Simulation summary

We ran DFT (r2SCAN) on CoRu2Pt2Al4 intermetallic (I4/mmm, No. 139) and found that its magnetic moment is 0.00 μB per atom.

We ran DFT (r2SCAN) on Cs8(N3)7(OH) (Pmm2, No. 25) and found that its volume is 22.2 Å³ per atom.

When manganese titanium oxide (MnTi2O6) (Pnnm, No. 58) is calculated with r2SCAN+U, the volume is 10.1 Å³ per atom.

When Sc3Ta2TlB8Bi (P3m1, No. 156) is calculated with DFT (r2SCAN), the shear modulus is 82 GPa and the Young's modulus is 197 GPa.